Q: What does r²SCAN+rVV10 give for PbTe3 [#123]?
A: The middle principal plasma frequency normalised by the highest is 0.99, the solar absorptance of a flat surface is 28 %, the daylight transmittance at a film thickness of 200 nm is 0.00 %, the localised surface plasmon Q factor (−ε_1/ε_2) for 555 nm light is 0.46, the 555 nm reflectivity is 70 % and the absolute reflectance anisotropy between polarizations at 555 nm is 6 points.

Q: What does r2SCAN give for NdMn2Ge2 [#139]?
A: The compression modulus is 83 GPa.

Q: What does r²SCAN+U give for the inverse spinel NiGa2O4(110) surface [#74]?
A: The γ_surf is 1.61 J m-2.

Task: estimate the HSE06 result for Li2Zn3Ge3O4N4 [#17].
Answer: cell volume per atom 11.1 Å³/atom

Task: estimate the the bands' velocities (r²SCAN, with PBEsol's spin-orbit correction) result for LuYGeAs [#160] (spin-orbit: if heavy).
Answer: r2SCAN plasma frequency 4.15 eV

Task: estimate the r²SCAN+rVV10 result for Nb4MoGaSn2 [#140].
Answer: cell volume per atom 17.9 Å³/atom

Q: What does r2SCAN give for ZrNb2C3 [#194]?
A: The cell volume per atom is 12.0 Å³/atom.

Task: estimate the HSE06 result for InSn2Br5 [I4/mcm].
Answer: calculated minimum vertical gap between the valence and conduction bands 2.89 eV